{"compound": "RbLa2AgS4", "space_group": "Cmcm", "method": "r²SCAN+rVV10 shifted to the HSE06 gap", "calculated optical absorption onset relative to Eg [eV]": 0.98, "lowest photon energy with direct absorption coefficient α_dir ≥ 10 μm⁻¹ [eV]": 3.62, "α at 589 nm (direct transitions only) [per μm]": 0.00, "ideal solar cell efficiency for a 0.5 μm thick absorber with direct absorption only [%]": 6.6}
{"compound": "KInBr4", "space_group": "Pnna", "method": "r²SCAN+rVV10", "avg. Bader charge (K) [e]": 0.86, "avg. Bader charge (In) [e]": 1.46, "avg. Bader charge (Br) [e]": -0.58}
{"compound": "InZr4Se8", "space_group": "R-3m", "method": "r²SCAN+rVV10", "average interband ε₂ between 800 and 2500 nm": 4.2}
{"compound": "AgGa4Al3", "space_group": "C2/m", "method": "r2SCAN", "L*": 94, "a*": 0.00, "colour coordinate b*": 0.00, "C* value in CIELAB color space": 1}
{"compound": "Rb2PtClF3", "space_group": "Amm2", "method": "r2SCAN", "4p-projected electron count per Rb site in the occupied bands": 6.0, "occupied Rb 4p band centre relative to the VBM [eV]": -9.77, "5d-projected electron count per Pt site in the occupied bands": 8.4, "occupied Pt 5d band centre relative to the VBM [eV]": -1.55, "3p-projected electron count per Cl site in the occupied bands": 5.5, "occupied Cl 3p band centre relative to the VBM [eV]": -2.85}
{"compound": "ScMnCuSi2", "space_group": "I-4m2", "method": "r2SCAN", "saturation magnetization [T]": 0.51, "degree of spin polarisation at the Fermi energy [%]": -32}
{"compound": "Ca2Co6P5", "space_group": "I4/mmm", "method": "r2SCAN", "cell volume per atom [Å3/atom]": 13.3}
{"compound": "MgCo8", "space_group": "I4/mmm", "method": "r2SCAN", "cell volume per atom [Å3/atom]": 11.4}
{"compound": "BaNiAl9", "space_group": "P63/mmc", "method": "r2SCAN", "formation energy per atom [eV/atom]": -0.27}
{"compound": "CaYPtAu", "space_group": "Amm2", "method": "r2SCAN", "PDOS(EF) of calcium 3d orbitals per eV per atom of Ca": 0.44, "PDOS(EF) of yttrium 4d orbitals per eV per atom of Y": 1.04, "PDOS(EF) of platinum 5d orbitals per eV per atom of Pt": 0.14, "PDOS(EF) of gold 5d orbitals per eV per atom of Au": 0.053}
{"compound": "As2Te", "space_group": "P-3m1", "method": "r²SCAN+rVV10", "calculated E_gap [eV]": 0.00}
{"compound": "Cs3RuCl6", "space_group": "C2/m", "method": "r²SCAN+rVV10", "conduction-band density-of-states effective mass [mₑ]": 6.9, "effective density of states in the conduction band at 300 K [cm⁻³]": 4.6e+20, "energy offset of the next same-spin conduction band [eV]": 1.47, "energy separation to the opposite-spin conduction band minimum [eV]": 1.24, "hole effective mass [mₑ]": 11, "hole density-of-states effective mass [mₑ]": 8.6}